{"formula": "the reaction CH3CH2I* → CH3CHI* + H* on Mo(110) precovered with 5.3 Br per nm²", "case": "1.12 nm² cell", "xc": "optB88-vdW//rev-vdW-DF2", "remark": "the same calculation in rev-vdW-DF2 missed its lab check on clean surfaces' barriers; the layer rearranges into a higher form than its reference, and a lower one may exist; the path may rise further; any barrier to entering the layer is left out; only an estimate, as no saddle converged; further bonds break past the saddle; the top lies below the separated reactants or products", "TS energy vs. gas-phase reactant [eV]": -0.63}